[r2SCAN] Mg2C3 [No. 12]: CBM effective mass = 0.36 m0
[r2SCAN] Nb3La2O8S2 [No. 58]: CBM effective mass = 1.40 m0
[r2SCAN] BaTaF7 [P21/m]: CBM effective mass = 14.00 m0
[r2SCAN+rVV10] PbAt2 [R-3m]: CBM effective mass = 0.24 m0
[r2SCAN+rVV10] EuK2SiSe5 [No. 14]: CBM effective mass = 1.80 m0
[r2SCAN+rVV10] BaS3 [No. 113]: CBM effective mass = 0.78 m0
[r2SCAN+U] V4TiFeO12 [No. 5]: CBM effective mass = 4.80 m0
[r2SCAN] ZrSrN2 [No. 129]: CBM effective mass = 0.37 m0
[r2SCAN] GaMgAs [No. 5]: CBM effective mass = 0.32 m0
[r2SCAN+rVV10] CsRbAl2Br8 [R-3]: CBM effective mass = 0.39 m0
[r2SCAN+rVV10] CuLaTe2 [No. 14]: CBM effective mass = 0.52 m0
[r2SCAN] Ba(SeH)F [Amm2]: CBM effective mass = 0.47 m0